Simulation summary

compound & symmetry & theory & result \\
\hline
Cs$_2$Au$_3$Sb$_4$ & Fmmm & r²SCAN+rVV10 & bare intraband plasma frequency ħω_p 2.50 eV; minimum Drude plasma frequency over polarization directions 0.89 eV; lowest plasmon energy 9.04 eV; solar absorptance of an opaque sample 61 %; visible light transmission (VLT) through a 10 nm film 32 %; hyperbolic bandwidth 0.38 eV \\
CaRuIn4 & Pmma & r²SCAN & bare intraband plasma frequency ħω_p 3.36 eV; minimum Drude plasma frequency over polarization directions 2.63 eV; lowest plasmon energy 12.23 eV; solar absorptance of an opaque sample 45 %; visible light transmission (VLT) through a 10 nm film 18 %; hyperbolic bandwidth 0.00 eV \\
Ca$_2$Ir$_2$Pt & Immm & r²SCAN & bare intraband plasma frequency ħω_p 5.80 eV; minimum Drude plasma frequency over polarization directions 1.56 eV; lowest plasmon energy 9.80 eV; LSPR quality factor −ε′/ε″ (λ = 633 nm) 0.04; solar absorptance of an opaque sample 46 %; visible light transmission (VLT) through a 10 nm film 39 % \\
Hf$_{10}$AuSn$_7$ & P$\bar{3}$1m & r²SCAN & bare intraband plasma frequency ħω_p 2.79 eV; minimum Drude plasma frequency over polarization directions 1.90 eV; lowest plasmon energy 16.35 eV; solar absorptance of an opaque sample 47 %; visible light transmission (VLT) through a 10 nm film 27 %; hyperbolic bandwidth 0.00 eV \\
La$_3$Pt$_2$Si$_3$ & Cmcm & r²SCAN & bare intraband plasma frequency ħω_p 2.20 eV; minimum Drude plasma frequency over polarization directions 1.53 eV; lowest plasmon energy 13.93 eV; solar absorptance of an opaque sample 51 %; visible light transmission (VLT) through a 10 nm film 34 %; hyperbolic bandwidth 0.00 eV \\
Sc$_2$Rh$_5$In & Pbam & r²SCAN & bare intraband plasma frequency ħω_p 3.10 eV; minimum Drude plasma frequency over polarization directions 2.89 eV; lowest plasmon energy 10.57 eV; solar absorptance of an opaque sample 40 %; visible light transmission (VLT) through a 10 nm film 19 %; hyperbolic bandwidth 0.00 eV \\
LaHfPd$_6$ & P4/mmm & r²SCAN & bare intraband plasma frequency ħω_p 3.63 eV; minimum Drude plasma frequency over polarization directions 3.34 eV; lowest plasmon energy 9.91 eV; interband threshold energy E$_{ib}$ 0.47 eV; solar absorptance of an opaque sample 50 %; visible light transmission (VLT) through a 10 nm film 12 % \\
Hf$_2$IrZn & P4/mmm & r²SCAN & bare intraband plasma frequency ħω_p 4.59 eV; minimum Drude plasma frequency over polarization directions 3.50 eV; lowest plasmon energy 13.37 eV; solar absorptance of an opaque sample 43 %; visible light transmission (VLT) through a 10 nm film 23 %; hyperbolic bandwidth 0.00 eV \\